DFT results

crystal; symmetry; functional; plasma frequency ω_p [eV]; rms Fermi velocity ⟨v_F²⟩^(1/2) [×10⁵ m/s]; ρλ [×10⁻¹⁶ Ω m²]; ω_p,min [eV]; ω_p,max [eV]; resistivity × MFP along the best axis [×10⁻¹⁶ Ω m²]
Pd6RhTa2; C2/m, No. 12; DFT-r2SCAN; 3.39; 3.69; 17.2; 2.85; 3.66; 14.9